Computed values

crystal & case & method & remark & vertical level above valence band of orthorhombic Hf0.5Zr0.5O2 (charge +2 to +1) [eV] & relaxation energy after the vertical transition from charge +2 to +1 [eV] & ΔQ = (Σ m$_i$ ΔR_i²)^½ between charge states +2 and +1 [amu^½ Å] \\
\hline
V_O near the orthorhombic Hf$_{0.5}$Zr$_{0.5}$O$_2$(100)/amorphous SiO$_2$ interface & distance to interface 2 = 5.8 Å, in a-SiO$_2$, Si coordination number 2 & HSE06 hybrid DFT & one site in one model; a metastable level; this method missed its lab check & 4.45 & 3.21 & 8.1 \\